initially bare Si0.5Ge0.5(100), with buckled dimers (p(2×2)), after adsorbing 1.6 HCl per nm² (simulation cell with a 1.23 nm² cross-section parallel to the surface) was studied in r²SCAN+rVV10 (remark: from a provisional projection; one random arrangement of the alloy), where its mean ICOHP prior to modification of the retained back-bonds to Ge and Si neighbours, for surface Si later bound to 1 newly introduced Cl equals -5.57 eV and its ICOHP averaged over the intact back bonds from surface Si carrying 1 added Cl to its Ge and Si neighbors, after modification equals -5.16 eV.